[r2SCAN] Er2Mn12P7 (P-6): ⟨q_Bader⟩(Er) = 1.61 e, ⟨q_Bader⟩(Mn) = 0.57 e, ⟨q_Bader⟩(P) = -1.45 e
[r2SCAN] Ba2InSn7 (P-4m2): ⟨q_Bader⟩(Ba) = 1.31 e, ⟨q_Bader⟩(In) = -0.17 e, ⟨q_Bader⟩(Sn) = -0.35 e
[r2SCAN] Ag6TaF12 (R-3): ⟨q_Bader⟩(Ag) = 0.88 e, ⟨q_Bader⟩(Ta) = 3.27 e, ⟨q_Bader⟩(F) = -0.71 e
[r2SCAN] Gd3Lu5O12 (P1): ⟨q_Bader⟩(Gd) = 2.11 e, ⟨q_Bader⟩(Lu) = 2.19 e, ⟨q_Bader⟩(O) = -1.44 e
[r2SCAN] Cr3B4 (Immm): ⟨q_Bader⟩(Cr) = 0.96 e, ⟨q_Bader⟩(B) = -0.72 e
[r2SCAN] LaSn (Cmcm): ⟨q_Bader⟩(La) = 1.31 e, ⟨q_Bader⟩(Sn) = -1.31 e
[r2SCAN] Lu2Ta2O7Cl2 (C2/m): ⟨q_Bader⟩(Lu) = 2.24 e, ⟨q_Bader⟩(Ta) = 3.04 e, ⟨q_Bader⟩(O) = -1.29 e, ⟨q_Bader⟩(Cl) = -0.76 e
[r2SCAN] LaPt2Zn3 (C2/m): ⟨q_Bader⟩(La) = 1.68 e, ⟨q_Bader⟩(Pt) = -1.32 e, ⟨q_Bader⟩(Zn) = 0.32 e
[r2SCAN] La2MgPd3As4 (P-4m2): ⟨q_Bader⟩(La) = 1.63 e, ⟨q_Bader⟩(Mg) = 1.61 e, ⟨q_Bader⟩(Pd) = -0.55 e, ⟨q_Bader⟩(As) = -0.81 e
[r2SCAN] Ba3Sc2WO9 (P-3m1): ⟨q_Bader⟩(Ba) = 1.59 e, ⟨q_Bader⟩(Sc) = 2.07 e, ⟨q_Bader⟩(W) = 3.11 e, ⟨q_Bader⟩(O) = -1.34 e
[r2SCAN+U] CaMg30CoO32 (P4/mmm): ⟨q_Bader⟩(Ca) = 1.47 e, ⟨q_Bader⟩(Mg) = 1.74 e, ⟨q_Bader⟩(Co) = 1.32 e, ⟨q_Bader⟩(O) = -1.72 e
[r2SCAN] CaLa6Zn5 (Cmmm): ⟨q_Bader⟩(Ca) = 1.02 e, ⟨q_Bader⟩(La) = 0.96 e, ⟨q_Bader⟩(Zn) = -1.35 e